GW (G0W0@LDA) run on tetragonal BaTiO3 (P4mm), -1.5% biaxial strain in the (100) plane finished: calculated E_g (direct) = 3.676 eV [measured: unstrained BaTiO3 (P4mm): smallest direct gap = 3.05 eV (298 K, optical absorption)]